We ran r2SCAN on an O atom (bonded to 3 In and 1 Zn; 3.94 Å from the defect) at an O vacancy (charge +2; the missing O was bonded to 1 In and 3 Zn; nearest metals Zn at 1.9 Å, In at 2.1 Å, Zn at 2.2 Å, Zn at 3.1 Å and Zn at 3.2 Å) in amorphous InZnO_x (In/Zn = 1/1) (remark: not checked against measurements; a learned potential made the glass; without the cell's charged background, about 0.2 eV higher per unit of positive charge; with the core hole its sign may differ) and found that its initial-state contribution to the O 1s binding energy shift from the average over O atoms in the defect-free film is 0.31 eV and its initial-state O 1s core-level binding energy shift relative to the same atom in the defect-free structure is -0.10 eV. We ran r2SCAN on an O atom (bonded to 2 In and 1 Ga; 3.03 Å from the defect) at an O vacancy (charge 0; the missing O was bonded to 1 In and 2 Ga; nearest metals Ga at 1.5 Å, Ga at 1.7 Å, In at 2.4 Å, In at 3.2 Å and Ga at 3.6 Å) in amorphous InGaZnO$_{4}$ generated with a cooling rate of 3 K/ps (remark: not checked against measurements; a learned potential made the glass; with the core hole its sign may differ) and found that its initial-state contribution to the O 1s binding energy shift from the average over O atoms in the defect-free film is -0.58 eV and its initial-state O 1s core-level binding energy shift relative to the same atom in the defect-free structure is -0.14 eV. When an O atom (bonded to 3 In and 1 Zn; 2.71 Å from the defect) at interstitial H (charge -1; as H on metal; nearest metals In at 1.9 Å, In at 2.0 Å, In at 2.2 Å, Zn at 2.9 Å and Ga at 3.2 Å) in amorphous In-Ga-Zn oxide (In:Ga:Zn = 2:2:1) is calculated with r2SCAN (remark: not checked against measurements; a learned potential made the glass; usually not the lowest form at this charge; without the cell's charged background, about 0.2 eV higher per unit of positive charge; with the core hole its sign may differ), the initial-state contribution to the O 1s binding energy shift from the average over O atoms in the defect-free film is 0.09 eV and the initial-state O 1s core-level binding energy shift relative to the same atom in the defect-free structure is -0.37 eV.